DFT results

1. amorphous InGaZnO4 of low density (5.24 g/cm³), In atom (bonded to 4 O; 2.21 Å from the defect) at an O vacancy (charge +2; the missing O was bonded to 1 In, 1 Ga and 1 Zn; nearest metals In at 2.2 Å, Zn at 2.2 Å, Ga at 2.8 Å, Zn at 3.1 Å and In at 3.5 Å): r2SCAN meta-GGA (remark: not checked against measurements; a learned potential made the glass; includes a lasting rearrangement of the glass; without the cell's charged background, about 0.2 eV higher per unit of positive charge; with the core hole its sign may differ) initial-state In 1s core-level binding energy shift relative to the In average in the defect-free film 0.21 eV, initial-state ΔBE(In 1s) vs. the same atom without the defect 0.13 eV